Computed values

compound; symmetry; system; theory; remark; isotropic ⁵⁵Mn hyperfine coupling a [MHz]; axial ⁵⁵Mn hyperfine coupling b (A∥ = a + 2b) [MHz]
wurtzite GaN; P63mc; Li on Ga's site next to Mn on Ga's site, charge -2, spin 2, about Cs symmetry, nucleus: Mn with 4 N at 1.85 to 2.04 Å, part of the defect and with the most spin; PBEsol on HSE06 geometries; "transition-metal guests' couplings missed their lab check; the orbital term is left out, and may be large"; -87.0; -19.6